Simulation summary

Crystal, Case, Method, Remark, "Molecular adsorption energy, E(surface + molecule) − E(surface) − E(molecule) [eV]"
clean TiN(100), "bis(ethylcyclopentadienyl)ruthenium adsorbed on a full inhibitor layer of butylamine (bound by BuNH2 → C4H10N* + ½ H2; 5.6 per nm²), slab cell with a surface area of 1.78 nm²", r2SCAN+rVV10, not checked against measurements; its electronic state is in doubt, -0.48
bare (0001) face of ruthenium, "tricarbonyl(2,3-dimethylbutadiene)ruthenium adsorbed on a full inhibitor layer of acetylacetone (enol) (bound by Hacac → C5H7O2* + ½ H2; 2.5 per nm²), slab cell with a surface area of 1.57 nm²", r2SCAN+rVV10, not checked against measurements; it binds more strongly between the inhibitors, -0.79
amorphous Al2O3 with 7.2 OH per nm², "MoCl5 adsorbed on a full inhibitor layer of ethanol (bound by EtOH + OH* → C2H5O* + H2O; 5.4 per nm²), 1.11 nm² cell", rev-vdW-DF2//r2SCAN+rVV10, not checked against measurements; one patch of a glass that a learned potential made; the slab has a lower form, -0.80
amorphous SiO2 surface bearing 4.1 OH groups per nm², "bis(ethylcyclopentadienyl)ruthenium adsorbed on a full inhibitor layer of acetylacetone (enol) (bound by Hacac → C5H7O2* + H*; 0.7 per nm²), slab cell with a surface area of 1.45 nm²", rev-vdW-DF2//r2SCAN+rVV10, not checked against measurements; one patch of a glass that a learned potential made; the slab has a lower form, -0.98
amorphous TiO2 with 4.1 OH per nm², "MoCl5 adsorbed on a full inhibitor layer of ethanol (bound by EtOH + OH* → C2H5O* + H2O; 4.1 per nm²), less one molecule per cell,, 1.46 nm² cell", rev-vdW-DF2//r2SCAN+rVV10, not checked against measurements; one patch of a glass that a learned potential made, -1.30
bare (111) face of copper, "bis(ethylcyclopentadienyl)ruthenium adsorbed on a full inhibitor layer of 1-hexyne (bound by BuCCH → C6H9* + ½ H2; 6.1 per nm²), slab cell with a surface area of 1.48 nm²", optB88-vdW//r2SCAN+rVV10, not checked against measurements, -0.57
hydroxylated m-ZrO2(-111) slab carrying 4.5 bridging OH per nm², "butylphosphonic acid adsorbed, slab cell with a surface area of 1.33 nm²", r2SCAN+rVV10, not checked against measurements; includes a rearrangement of the surface, -2.47
a-Si3N4 with an areal density of 4.3 per nm² for NH2 and 4.3 per nm² for NH, "(cyclopentadienyl)tris(dimethylamido)hafnium adsorbed on a full inhibitor layer of pivalic acid (bound by tBuCOOH + NH2* → C5H9O2* + NH3; 3.4 per nm²), less one molecule per cell,, slab cell with a surface area of 1.16 nm²", optB88-vdW//r2SCAN+rVV10, not checked against measurements; one patch of a glass that a learned potential made; the slab has a lower form, -1.15
"model native oxide of Mo: a-MoO3, 4.1 OH nm⁻²", "tricarbonyl(1,3-cyclohexadiene)ruthenium adsorbed, slab cell with a surface area of 1.46 nm²", HSE06-D3(BJ)//r2SCAN+rVV10, not checked against measurements; an electron probably moves on adsorption; one patch of a glass that a learned potential made, -0.88
bare (110) face of tungsten, "MoCl5 adsorbed on a full inhibitor layer of bis(dimethylamino)dimethylsilane (bound by SiMe2(NMe2)2 → SiC4H12N* + C2H6N*; 1.3 per nm²), less one molecule per cell,, slab cell with a surface area of 1.48 nm²", r2SCAN+rVV10, not checked against measurements, -6.62
amorphous HfO2 surface bearing 6.7 OH groups per nm², "HfCl4 adsorbed on a full inhibitor layer of aniline (bound by aniline + OH* → C6H6N* + H2O; 4.2 per nm²), slab cell with a surface area of 1.19 nm²", HSE06-D3(BJ)//r2SCAN+rVV10, not checked against measurements; one patch of a glass that a learned potential made, -0.68
AlN(0001) with 0.75 ML NH2 + 0.25 ML NH3 on the surface Al atoms, "bis(ethylcyclopentadienyl)ruthenium adsorbed, slab cell with a surface area of 1.00 nm²", HSE06-D3(BJ)//r2SCAN+rVV10, not checked against measurements; crowded by its periodic images; the polar slab has an unscreened field, -0.85
amorphous-like RuO2 layer on Ru(0001) with 3.8 surface OH per nm² (modelling Ru's native oxide), "HfCl4 adsorbed on a full inhibitor layer of (dimethylamino)trimethylsilane (bound by SiMe3(NMe2) + H* → SiC3H9* + C2H7N; 2.5 per nm²), slab cell with a surface area of 1.57 nm²", r2SCAN+rVV10, not checked against measurements; one patch of a glass that a learned potential made, -0.45
amorphous Ta2O5 surface bearing 4.7 OH groups per nm², "MoCl5 adsorbed on a full inhibitor layer of butylphosphonic acid (bound by BuPO3H2 + OH* → PC4H10O3* + H2O; 4.7 per nm²), less one molecule per cell,, slab cell with a surface area of 1.27 nm²", rev-vdW-DF2//r2SCAN+rVV10, not checked against measurements; includes a rearrangement of the surface; one patch of a glass that a learned potential made; the reference layer relaxed to a lower form; the slab has a lower form, -0.94
silicon (100)-(2×1) surface in which every dimer carries one NH2 group and one hydrogen atom (NH2 always on the same side of the row), "butanethiol adsorbed, slab cell with a surface area of 1.18 nm²", ωB97M-V//r2SCAN+rVV10, not checked against measurements, -0.58
Cu2O(100) with 5.6 bridging OH per nm² (a model of copper's native oxide), "bis(ethylcyclopentadienyl)ruthenium adsorbed on a full inhibitor layer of ethanol (bound by EtOH + OH* → C2H5O* + H2O; 5.6 per nm²), less one molecule per cell,, 1.43 nm² cell", rev-vdW-DF2//r2SCAN+rVV10, not checked against measurements, -0.58